First-principles data

In-Ga-Zn oxide (amorphous, 5:1:3 metal atomic ratio), O atom (bonded to 2 In and 2 Zn; to 2 In and 1 Zn without the defect; 3.11 Å from the defect) at an O vacancy holding one H (charge +1; as H on metal; the missing O was bonded to 2 In and 2 Zn; nearest metals In at 1.9 Å, Zn at 2.0 Å, Zn at 2.4 Å, In at 2.6 Å and Ga at 3.5 Å) by LAK on r2SCAN geometries (remark: such values missed their lab check; a learned potential made the glass; the sign means little, as η is near 1) → quadrupole coupling C_Q of ¹⁷O -2.48 MHz
a-Ga2O3, Ga atom (bonded to 5 O; 3.84 Å from the defect) at interstitial H (charge +1; as a hydroxyl; nearest metals Ga at 2.4 Å, Ga at 2.4 Å, Ga at 2.8 Å, Ga at 3.0 Å and Ga at 3.3 Å) by HSE06 on r2SCAN geometries (remark: such values missed their lab check; a learned potential made the glass) → quadrupole coupling C_Q of ⁷¹Ga -27.8 MHz
NO on Ta-ended bare θ-TaN(0001), coverage 1.12 per nm², intact by r2SCAN+rVV10 (remark: the surface is metastable, as it has a lower form; at best metastable, as a reacted form is lower in r2SCAN+rVV10) → net Bader charge on the adsorbate -1.57 e, work function change on adsorption -0.06 eV, magnitude of the adsorbate's Hirshfeld spin moment 0.00 μB
a single W adatom on one layer of pseudomorphic Ru on Pt(111) by PBEsol (remark: not checked against measurements; the adatom is metastable, as it's lower once it enters or rearranges the surface; the added element's arrangement is assumed) → hopping diffusion barrier in the easiest direction 0.475 eV, barrier for exchange with a surface atom 0.829 eV
wurtzite AlN (P63mc), Be on Al's site next to Ti on Al's site, charge -1, spin 1/2, about Cs symmetry, nucleus: Al with 4 N at 1.88 to 1.90 Å, 2.94 Å from the atom with the most spin, mean of 2 alike by r2SCAN on HSE06 geometries (remark: the sign means little, as η is near 1) → quadrupole coupling eQVzz/h of ²⁷Al -2.47 MHz
low quartz (SiO2), Hf(Si)–N(O) pair, charge +2, spin 1/2, about C1 symmetry, nucleus: Hf with 5 O at 1.87 to 2.47 Å and 1 N at 2.15 Å, part of the defect, 2.15 Å from the atom with the most spin by PBEsol on HSE06 geometries → net spin on the atom (in its Voronoi cell) 0.010 electrons
Al/Rh-terminated RhAl(110) with B in a subsurface interstitial position, 1.3 B atoms/nm², most stable site 2.15 to 4.3 Å deep by rev-vdW-DF2 → largest displacement of a host atom 0.74 Å, strain energy of the host lattice 1.99 eV
Si, B(Si)–Si(i) pair, net spin 0 μB at charge +1 and 1 μB at charge 0 by HSE06 + one-dimensional multiphonon theory (remark: one charge is never the lowest (negative U); the carrier changes its orbital on the way; from an extrapolated curve; other routes probably dominate; such values missed their lab check badly, and real capture can be far faster) → direct multiphonon capture cross-section at 300 K (electron capture at charge +1) 8.3e-16 cm², direct multiphonon capture cross-section at 150 K (electron capture at charge +1) 9.7e-18 cm², direct multiphonon capture cross-section at 450 K (electron capture at charge +1) 3.1e-15 cm², direct multiphonon capture coefficient at 300 K (electron capture at charge +1) 1.7e-08 cm³/s, activation energy of the capture cross-section near 300 K (electron capture at charge +1) 0.11 eV
bare SnO2(110) in the rutile structure, ordered monolayer of the sulfonic acid C12H26O3S (R-SO3H → RSO3* + H*, R = dodecyl, H* on a surface anion), 4.66 molecules per nm², 2 per cell by BEEF-vdW on rev-vdW-DF2 geometries (remark: this kind of calculation missed its lab check; sensitive to the slab's thickness; such changes were mostly too negative; not every molecule is bonded to the surface) → change in work function on coating (the step in the vacuum level, with no band bending) -1.14 eV
gas-phase abstraction Ir(EtCp)(CO)2 + O → Ir(cyclo[C(CH2CH2)CHCHCHCH])(CO)2 + OH by r2SCAN-D4//ωB97X-D3(BJ) (remark: the same calculation in ωB97M-V missed its lab check on activation energies; the saddle lies below the separated products) → activation enthalpy at 298 K (from separated reactants, triplet path) -67.1 kJ/mol
In-Ga-Zn oxide (amorphous, 3:1:1 metal atomic ratio), O atom (bonded to 3 In at 2.05 to 2.09 Å), defect-free, quenched sample 5 by r2SCAN (remark: such values missed their lab check; a learned potential made the glass) → quadrupole coupling C_Q of ¹⁷O 4.86 MHz, field-gradient asymmetry η 0.52
InGaZnO4 (amorphous), reaction In-O + HF → In-F + H-O of one molecule with one In-O bond, at one 2.12 Å bond picked for a low transition state, with the attacked In bonded to 6 O, and the leaving O to 1 Zn and 2 In at angles of 116° and 138° to the bond by r2SCAN+rVV10 (remark: this method missed its lab check on reaction energies; a learned potential made the glass; other bonds change too; the search is unsure in glasses with a metal; the molecule falls apart with no barrier; the attacked bond doesn't fully break) → free energy of reaction (each gas at 1 bar, 25 °C) -0.55 eV, free energy of reaction (each gas at 1 bar, 400 °C) 0.02 eV, free energy of reaction (each gas at 1 bar, 900 °C) 0.76 eV